formula  space group  method  remark  ΔE$_{mix}$ vs. Cm SnBi$_4$S$_7$ and Cm SnAs$_4$S$_7$ [meV/atom]
SnBi2As2S7  Cm  DFT-r2SCAN  doubtful: it includes the strain energy of another functional's geometry  5.005
SnBi$_3$AsS$_7$  Cm  DFT (LDA)  doubtful: it includes the strain energy of another functional's geometry  2.508